chalcopyrite copper aluminum disulfide in I-42d, no. 122, (110) slab, 3.8 Å film
functional: PET-MAD-S 1.6 (machine-learned potential)
surface energy: 0.5 J/m²